V4AlC3 MAX phase
functional: DFT (r2SCAN)
formation energy: -0.61 eV per atom

KNa3SiO4 (P-1, No. 2)
functional: DFT (r2SCAN)
formation energy: -2.27 eV per atom

Sc4GaN3 (P6_3/mmc, No. 194)
functional: DFT (r2SCAN)
formation energy: -1.78 eV per atom

TlCaSn2N2 (P-3m1, No. 164)
functional: r2SCAN+rVV10
formation energy: -0.38 eV per atom